Calculated properties

HISS run on interstitial molecular O2 in amorphous In-Ga-Zn-O with In:Ga:Zn of 1:3:2, void-adjacent site where it sits as triplet O2 in charge state 0, neither O bonded to a metal (remark: a learned potential made the glass; not checked against measurements, and a related check on crystals missed; one site in one model) finished: effective electron correlation energy (U) = 0.15 eV
r2SCAN run on Si vacancy near the Si2N2O/Si(001) interface, 5.2 Å into the Si from interface 1, at a site bonded to 4 Si (remark: one site in one model; a nearby site is lower; a lower state of another sort isn't counted; the same calculation in HSE06 missed its lab check) finished: spacing of the (q/q−1) and (q+1/q) charge transition levels, U_eff = ε(q/q−1) − ε(q+1/q), at q = +1 = 0.04 eV, spacing of the (q/q−1) and (q+1/q) charge transition levels, U_eff = ε(q/q−1) − ε(q+1/q), at q = 0 = 1.02 eV, spacing of the (q/q−1) and (q+1/q) charge transition levels, U_eff = ε(q/q−1) − ε(q+1/q), at q = -1 = 0.21 eV
HSE06 run on O-site N near the a-HfO2/a-In3GaZn2O8 interface, z = 6.4 Å into a-In3GaZn2O8 (z = 0 at interface 1), bonding neighbors: 1 Ga, 2 In, 1 Zn (remark: one site in one model; includes a wider rearrangement of the stack; this method missed its lab check) finished: spacing of the (q/q−1) and (q+1/q) charge transition levels, U_eff = ε(q/q−1) − ε(q+1/q), at q = +2 = 1.27 eV, spacing of the (q/q−1) and (q+1/q) charge transition levels, U_eff = ε(q/q−1) − ε(q+1/q), at q = +1 = -0.95 eV, spacing of the (q/q−1) and (q+1/q) charge transition levels, U_eff = ε(q/q−1) − ε(q+1/q), at q = 0 = 0.27 eV
TASK run on interstitial H near the interface of amorphous Al2O3 on ZnO(11-20), 0.8 Å into the ZnO from interface 1, bonded to 1 O at charge +1, bonded to 2 Zn at charge -1 (remark: one site in one model; not converged with the cell's size; its depth differs with its charge; the same calculation in HSE06 missed its lab check) finished: spacing of the (q/q−1) and (q+1/q) charge transition levels, U_eff = ε(q/q−1) − ε(q+1/q), at q = 0 = -4.12 eV
TASK run on missing O atom near the interface of noncrystalline Al2O3 with the β-Ga2O3(-201) surface, site 6.0 Å inside β-Ga2O3, measured from interface 1, coordinated by 4 Ga (remark: one site in one model; the same calculation in HSE06 missed its lab check) finished: spacing of the (q/q−1) and (q+1/q) charge transition levels, U_eff = ε(q/q−1) − ε(q+1/q), at q = +1 = -0.61 eV
TASK run on interstitial O in the HfSiO4/Si(001) interface region, 0.5 Å into the Si from interface 2, lower (001) face of Si against HfSiO4, bonded to 3 Si at charge +2 and to 2 Si at charge -2 (remark: one site in one model; its rebonding leaves an atom further out short of a bond; not converged with the cell's size; its depth differs with its charge; the same calculation in HSE06 missed its lab check) finished: spacing of the (q/q−1) and (q+1/q) charge transition levels, U_eff = ε(q/q−1) − ε(q+1/q), at q = 0 = 7.04 eV
TASK run on interstitial O near the interface of Al2O3 on Al0.25Ga0.75N(0001), 3.8 Å into the amorphous Al2O3 from interface 1, the Ga face, (0001), of Al0.25Ga0.75N against Al2O3, bonded to 2 Al + 1 O at charge 0, bonded to 3 Al at charge -2 (remark: one site in one model; the same calculation in HSE06 missed its lab check) finished: spacing of the (q/q−1) and (q+1/q) charge transition levels, U_eff = ε(q/q−1) − ε(q+1/q), at q = -1 = 0.00 eV
r2SCAN run on interstitial H near the interface of Al2SiO5 on GaN(0001), 3.9 Å into the GaN from interface 1, the Ga face, (0001), of GaN against Al2SiO5, bonded to 1 N at charge +1, bonded to 3 Ga at charge -1 (remark: one site in one model; the H stays a proton, with its electrons on the stack's own atoms; its depth differs with its charge; the same calculation in HSE06 missed its lab check) finished: spacing of the (q/q−1) and (q+1/q) charge transition levels, U_eff = ε(q/q−1) − ε(q+1/q), at q = 0 = -1.24 eV
TASK run on Ga vacancy point defect near the junction of GaN(0001) and Al0.25Ga0.75N lattice-coherent with it in the plane, 6.2 Å into the GaN from interface 1 (Ga-face (0001) GaN against Al0.25Ga0.75N), site bonded to 4 N (remark: one site in one model; the same calculation in HSE06 missed its lab check) finished: spacing of the (q/q−1) and (q+1/q) charge transition levels, U_eff = ε(q/q−1) − ε(q+1/q), at q = -1 = 0.42 eV, spacing of the (q/q−1) and (q+1/q) charge transition levels, U_eff = ε(q/q−1) − ε(q+1/q), at q = -2 = 0.43 eV
HSE06 run on Zr_Si near the o-phase Hf0.5Zr0.5O2(100)/amorphous SiO2 heterointerface, 4-coordinated site (all O) in amorphous SiO2, 1.5 Å away from interface 1 (remark: one site in one model; this method missed its lab check) finished: spacing of the (q/q−1) and (q+1/q) charge transition levels, U_eff = ε(q/q−1) − ε(q+1/q), at q = -1 = 0.38 eV
TASK run on C_Si near the SiO2/4H-SiC polar-face interfaces (model 3), Si-face 4H-SiC (0001) with SiO2, interface 1, site 0.8 Å inside the 4H-SiC bonded to 3 C atoms and 1 O atoms (remark: one site in one model; its rebonding leaves an atom further out short of a bond; the same calculation in HSE06 missed its lab check) finished: spacing of the (q/q−1) and (q+1/q) charge transition levels, U_eff = ε(q/q−1) − ε(q+1/q), at q = +1 = 0.06 eV
HSE06 run on H interstitial near the o-HfO2(100)/a-SiO2 interface, depth 3.5 Å in o-HfO2 (from interface 1), 1 O neighbours at q = +1, 3 Hf neighbours at q = -1 (remark: one site in one model; the H stays a proton, with its electrons on the stack's own atoms; this method missed its lab check) finished: spacing of the (q/q−1) and (q+1/q) charge transition levels, U_eff = ε(q/q−1) − ε(q+1/q), at q = 0 = -3.04 eV